First-principles data

compound	space group	method	ΔHf [eV/atom]
BeZn3Te4	P-43m	r²SCAN	-0.53